DFT results

We ran HSE06-D3//r²SCAN+rVV10 on bis(1,4-di-tert-butyl-1,4-diazabutadiene)cobalt adsorbed on hydroxylated α-Al2O3(0001), with 15.3 bridging OH per nm² (molecular adsorbate, areal density 0.73 nm⁻²) (remark: not checked against measurements) and found that its adsorption energy (negative if bound) is -1.26 eV.

When Hf(NEtMe)4 adsorbed on Si(111), with one CH3 on each top Si atom (molecular adsorbate, areal density 0.65 nm⁻²) is calculated with r²SCAN+rVV10 (remark: not checked against measurements), the adsorption energy (negative if bound) is -0.65 eV.

When atomic N adsorbed on amorphous HfO2 with 6.7 OH per nm² (coverage 0.84 per nm²) is calculated with HSE06-D3//r²SCAN+rVV10 (remark: not checked against measurements; one small patch, and a learned potential made the glass; a bond of the surface opens), the adsorption energy (negative if bound) is -1.70 eV and the adsorption energy per half N$_{2}$ molecule consumed, free N$_{2}$ as reference is 3.21 eV.

When H$_{2}$O on C(111):H (diamond, one H per topmost C) (molecular adsorbate, areal density 1.14 nm⁻²) is calculated with RPA+rSE@PBEsol//r²SCAN+rVV10 (remark: not checked against measurements), the adsorption energy (negative if bound) is -0.11 eV.

When HCl/α-quartz SiO$_{2}$(0001) (bare, Si–O–Si-terminated) (molecular adsorbate, areal density 0.70 nm⁻²) is calculated with ωB97M-V//r²SCAN+rVV10 (remark: not checked against measurements), the adsorption energy (negative if bound) is -0.21 eV.

When MoO2Br2 adsorbed on Mo(110) is calculated with optB88-vdW//rev-vdW-DF2 (remark: the same calculation in rev-vdW-DF2 missed its lab check), the adsorption energy E$_{ads}$ (negative = bound) is -5.37 eV and the formation energy w.r.t. Mo(s) + HBr(g) + H$_{2}$O(g) + H$_{2}$(g) is -6.35 eV.

We ran optB88-vdW//rev-vdW-DF2 on H$_{2}$(ads) on Ru(0001) (remark: the same calculation in rev-vdW-DF2 missed its lab check) and found that its adsorption energy E$_{ads}$ (negative = bound) is -0.44 eV.

When the Al(CH$_{3}$CH(CH$_{3}$)O)Cl$_{2}$ adspecies on (110)-oriented, aluminum-terminated gamma TiAl is calculated with rev-vdW-DF2 (remark: this method missed its lab check), the adsorption energy E$_{ads}$ (negative = bound) is -2.61 eV and the formation energy referenced to solid Al and gas-phase CH$_{4}$, H$_{2}$O, HCl and H$_{2}$ is -3.30 eV.

When chlorine adatom on the clean InP (110) surface (surface coverage 0.68 /nm²) is calculated with rev-vdW-DF2//r²SCAN+rVV10 (remark: the same calculation in r2SCAN+rVV10 missed its lab check), the adsorption energy (negative if bound) is -2.43 eV and the adsorption energy per half Cl$_{2}$ molecule consumed, free Cl$_{2}$ as reference is -1.01 eV.

When WI$_{4}$(ads) on W(110) is calculated with rev-vdW-DF2 (remark: this method missed its lab check; some starts fell apart, so it may be short-lived), the adsorption energy E$_{ads}$ (negative = bound) is -7.26 eV and the energy of formation from W(s), HI(g) and H$_{2}$(g) is -7.42 eV.

When octafluorocyclobutane adsorbed on Ir(111), with a quarter layer of O in fcc hollows (2×2) (molecular adsorbate, areal density 0.98 nm⁻²) is calculated with vdW-DF2 (remark: not checked against measurements), the adsorption energy (negative if bound) is -0.37 eV.

We ran HSE06-D3//r²SCAN+rVV10 on adsorbed OH on clean anatase-TiO$_{2}$(101) (molecular adsorbate, areal density 0.86 nm⁻²) (remark: not checked against measurements) and found that its adsorption energy (negative if bound) is -0.70 eV.

We ran r²SCAN+rVV10 on ClF$_{3}$ adsorbate on dimerized Si$_{0.5}$Ge$_{0.5}$(100), 2×1 reconstruction, every dimer atom carrying exactly one H (molecular adsorbate, areal density 0.82 nm⁻²) (remark: not checked against measurements; one random arrangement of the alloy; at best metastable, as a reacted form is lower in r2SCAN+rVV10) and found that its adsorption energy (negative if bound) is -0.55 eV.

When ZnCl$_{2}$ adsorbed on the hydroxylated (0001) surface of wurtzite ZnO with 5.6 bridging OH per nm² (molecular adsorbate, areal density 0.92 nm⁻²) is calculated with HSE06-D3//r²SCAN+rVV10 (remark: not checked against measurements; the slab has an unscreened polarization field; a bond of the surface opens), the adsorption energy (negative if bound) is -2.99 eV.

We ran rev-vdW-DF2//r²SCAN+rVV10 on butanal adsorbed on β-Si3N4(0001) with 6.0 F and 6.0 NH per nm² (molecular adsorbate, areal density 0.67 nm⁻²) (remark: not checked against measurements) and found that its adsorption energy (negative if bound) is -0.57 eV.

We ran r²SCAN+rVV10 on HfCp(NMe2)3 adsorbed on AlN(0001), with NH2 on three in four of the top Al atoms and NH3 on the rest (molecular adsorbate, areal density 1.00 nm⁻²) (remark: not checked against measurements; the slab has an unscreened polarization field) and found that its adsorption energy (negative if bound) is -0.80 eV.